## bare β-Si3N4(0001), N atom (in C5H16NSi2; bonded to H and 2 Si, and to Si of the surface; donating an H bond to N) of reacted SiMe3(NHSiMe3) (split into C5H16NSi2 (on N and Si) and CH3 (on Si)), coverage 0.67 per nm²
r²SCAN ΔSCF on r²SCAN+rVV10 geometries results
remark: not checked against measurements; the surface is metastable, as it has a lower form; other products may be lower
N 1s core-level binding energy shift relative to N bonded to H and 2 Si in SiMe3(NHSiMe3) vapor: 1.41 eV
initial-state part of the N 1s shift (relative to N bonded to H and 2 Si in gaseous SiMe3(NHSiMe3)): 2.92 eV
final-state (screening) part of the N 1s shift (relative to N bonded to H and 2 Si in gaseous SiMe3(NHSiMe3)): -1.51 eV

## Al2O3 film on the GaN(0001) substrate, N atom (bonded to 3 Ga at 1.87 to 1.90 Å; 2.0 Å from the defect's centre; 4.1 Å into the GaN from the interface at the Ga face (0001) of GaN) at a Ga vacancy (charge +3; 3.4 Å into the GaN from the interface at the Ga face (0001) of GaN) in a stack
r²SCAN ΔSCF on HSE06 geometries results
remark: atoms' shifts narrowly missed their lab check; one small model of the interface; the glass has partly ordered; includes a wider rearrangement of the stack; atoms move off their sites
ΔEB(N 1s) with respect to the mean EB inside the GaN without the defect: -0.67 eV